DFT results

bismuth triiodide (BiI3), two-dimensional structure by PBEsol+D3(BJ) => ionisation energy 6.35 eV